Simulation summary

TiRhCoCu (Pmmm) by PBEsol+SOC -> magnetic moment per atom 0.15 μ_B/atom
SnMo3S7Te (P3m1) by r2SCAN+D3(BJ) -> a-axis lattice constant 3.318 Å, unit-cell parameter c 24.90 Å, D_calc 5.306 g/cm^3, mean distance to the closest neighbouring atom 2.477 Å, shortest bond length from S to its first coordination sphere 2.415 Å, longest S–X distance (X = first-shell neighbor) 2.521 Å
CsTlSe (P4/nmm) by M08-HX -> theoretical smallest direct gap 3.497 eV, 50th-percentile optical transition energy 6.390 eV
CdGaSiN3 (Cc) by DFT (r2SCAN) -> onset of the high-absorption region (α ≥ 10/μm) 3.853 eV, power reflection coefficient at 589 nm 16.58 %, refractive index at 589 nm 2.374, imaginary refractive index (589 nm) 0.000, refractive index at 193 nm 2.505, imaginary refractive index (193 nm) 1.019
Ta2W9Mo (P-3m1), -0.8% biaxial strain in the (11-20) plane by DFT (r2SCAN) -> perpendicular strain ε⊥ along the (11-20) normal 0.708 %
Zr3GeP (P-1) by PET-OMAD-S (machine-learned potential) -> atomic volume 19.7 A^3/atom
Au4Ga3Bi3 (P3m1), +0.5% biaxial strain in the (0001) plane by DFT-PBEsol -> N(E) within ~0.2 eV of EF 0.385 states/eV per atom, strain energy per atom 0.399 meV/atom, mean in-plane stress σ∥ (positive = tensile) 0.473 GPa
HgTe (P63/mmc), at 4 GPa by revTPSS (remark: doubtful) -> N(E) within ~0.2 eV of EF 0.372 states/eV per atom
Mg3Cd3S4Se2 (P3m1) by GLLB-SC -> conduction-band effective mass 0.23 mₑ
Ti3TaC2N2 (R-3m), +1.5% biaxial strain in the (10-10) plane by DFT (r2SCAN) -> N(E) within ~0.2 eV of EF 0.346 states/eV per atom
NbMoSe4 (P-3m1), +1.5% uniaxial strain along [11-20] by r2SCAN+D3(BJ) -> atomic volume 21.4 A^3/atom
epsilon-FeSi, -3% biaxial strain in the (110) plane by hybrid DFT (HSE06) -> atomic volume 10.1 A^3/atom